Crystal, Space group, System, Functional, Remark, Result
fluorite-type CoSi2, -, "substitutional Pd impurity at the Co site, 1 of 8 replaced", DFT-PBEsol, -, density of states within about 0.4 eV of the Fermi level 0.305 states/eV per atom
rock-salt TiC, -, "substitutional W impurity at the Ti site, 1 of 16 replaced", RPBE, -, density of states within about 0.4 eV of the Fermi level 0.195 states/eV per atom
Hf8C5, "R-3m, #166", -, DFT-r2SCAN, -, density of states within about 0.4 eV of the Fermi level 0.378 states/eV per atom
TaPbS2, "P63/mmc, #194", -, r2SCAN+rVV10, doubtful, density of states within about 0.4 eV of the Fermi level 0.318 states/eV per atom
Zr2CSn MAX phase, P63/mmc, "B substituting for C, 1 in 8", DFT-PBEsol, -, density of states within about 0.4 eV of the Fermi level 0.377 states/eV per atom
BaMg4Si3, "P4/mmm, #123", "substitutional Ge impurity at the Si site (9-fold site), dopant: Ge, 8.33%", DFT-PBEsol, -, density of states within about 0.4 eV of the Fermi level 0.189 states/eV per atom
Ti3CN2, "C2/c, #15", -, DFT-PBE, -, density of states within about 0.4 eV of the Fermi level 0.334 states/eV per atom
LiCoO2, P4/mmm, -, DFT-PBE, -, density of states within about 0.4 eV of the Fermi level 0.659 states/eV per atom; spin polarisation near the Fermi level -52.85 %; largest spin moment on one atom 1.896 μB
Hf3Si2, "P4/mbm, #127", "substitutional Zr impurity at the Hf site (6-fold site), 1 of 18 replaced", DFT-PBEsol, -, density of states within about 0.4 eV of the Fermi level 0.657 states/eV per atom
HfNbS4, "P2/m, #10", "substitutional vanadium impurity at the Nb site, 1 of 4 replaced", PBE+D3(BJ), doubtful, density of states within about 0.4 eV of the Fermi level 0.381 states/eV per atom; net spin moment of the cell 1.798 μB; largest spin moment on one atom 1.409 μB
CoNi3Si8, Pm-3m, "neutral Si vacancy, 24-atom cell", SCAN, -, density of states within about 0.4 eV of the Fermi level 0.255 states/eV per atom
HfZrVRe3, "P63mc, #186", -, DFT-PBE, -, density of states within about 0.4 eV of the Fermi level 0.787 states/eV per atom; energy of mixing from Hf2VRe3 and Zr2VRe3 in the P63/mmc structure -0.158 meV/atom
Ga3AlN2As2, "Cmm2, #35", "neutral Ga vacancy (site 2 of 2), 32-atom simulation cell", revPBE+D3(BJ), doubtful, density of states within about 0.4 eV of the Fermi level 0.177 states/eV per atom
CsCl-type MgSc, -, "neutral Mg vacancy, 32-atom simulation cell", DFT-r2SCAN, -, density of states within about 0.4 eV of the Fermi level 1.076 states/eV per atom
V3Al3BiSb2, "C2, #5", -, DFT (LDA), -, density of states within about 0.4 eV of the Fermi level 0.611 states/eV per atom; spin polarisation near the Fermi level 7.49 %; largest spin moment on one atom 0.419 μB; energy of mixing from VAlBi and VAlSb in the P3112 structure 6.635 meV/atom
HfTiTa2Si8, Pm, -, DFT-r2SCAN, -, density of states within about 0.4 eV of the Fermi level 0.383 states/eV per atom